Simulation summary

Zr$_4$SbAsP$_2$ (P-6m2) by r²SCAN → shortest Zr–P bond length 2.59 Å, shortest Zr–As bond length 2.80 Å, shortest Zr–Sb bond length 2.95 Å
C20H16FeN6O10 (P-1) by r2SCAN+rVV10 → shortest O–H bond length 0.97 Å, shortest N–H bond length 1.02 Å, shortest C–H bond length 1.08 Å, shortest C–O bond length 1.23 Å, shortest C–N bond length 1.33 Å, distance between nearest carbon atoms 1.38 Å
Na2AgMgF6 (P21/c) by r²SCAN → shortest Mg–F bond length 1.95 Å, shortest Ag–F bond length 2.08 Å, shortest Na–F bond length 2.22 Å
C30H41KO6Si (R3m) by r2SCAN+rVV10 → shortest H–C bond length 1.08 Å, distance between nearest carbon atoms 1.39 Å, shortest C–O bond length 1.42 Å, shortest H–Si bond length 1.58 Å, shortest K–H bond length 2.66 Å
LaGaSb$_2$ (C222$_1$) by r2SCAN+rVV10 → distance between nearest gallium atoms 2.55 Å, shortest Ga–Sb bond length 2.75 Å, distance between nearest antimony atoms 3.09 Å, shortest La–Sb bond length 3.30 Å
NiPt$_5$Cu$_4$ (P4/mmm) by r²SCAN → shortest Ni–Pt bond length 2.60 Å, shortest Pt–Cu bond length 2.64 Å
C$_{19}$H$_{12}$F$_4$I$_2$O$_2$S (P-1) by r2SCAN+rVV10 → shortest C–H bond length 1.08 Å, shortest C–F bond length 1.33 Å, shortest C–O bond length 1.35 Å, distance between nearest carbon atoms 1.38 Å, shortest O–S bond length 1.51 Å, shortest C–I bond length 2.08 Å
AuZn$_{15}$ (P-6m2) by r²SCAN → distance between nearest zinc atoms 2.69 Å, shortest Au–Zn bond length 2.72 Å
C$_8$H$_{20}$Ga$_2$O$_2$ (P-1) by r2SCAN+rVV10 → shortest H–C bond length 1.08 Å, shortest C–O bond length 1.41 Å, shortest Ga–C bond length 1.95 Å
ScIrSi$_3$ (I4mm) by r²SCAN → shortest Ir–Si bond length 2.28 Å, shortest Sc–Si bond length 2.96 Å
SrInAlS$_4$ (Cmcm) by r2SCAN+rVV10 → shortest Al–S bond length 2.25 Å, shortest In–S bond length 2.46 Å, shortest Sr–S bond length 2.94 Å
ZnCoFe$_4$O$_8$ (R3m) by r2SCAN+U → shortest Fe–O bond length 1.90 Å, shortest Co–O bond length 1.95 Å, shortest Zn–O bond length 2.07 Å
ZrFeIr (Imma) by r²SCAN → distance between nearest iron atoms 2.46 Å, shortest Fe–Ir bond length 2.56 Å, shortest Zr–Ir bond length 2.94 Å
NpSbBr$_6$ (C2) by r2SCAN+rVV10 → shortest Sb–Br bond length 2.81 Å, shortest Np–Br bond length 2.89 Å
K$_2$NaV$_3$F$_{12}$ (R-3) by r2SCAN+U → shortest V–F bond length 1.88 Å, shortest Na–F bond length 2.40 Å, shortest K–F bond length 2.67 Å
BaHfN$_2$ (I-42d) by r²SCAN → shortest Hf–N bond length 2.05 Å, shortest Ba–N bond length 2.76 Å